1. hexagonal Y6GaSn2 in P-62m, (10-10) slab, 7.1 Å slab: r2SCAN+SOC DOS near E_F (about ±0.2 eV) 1.259 states/eV per atom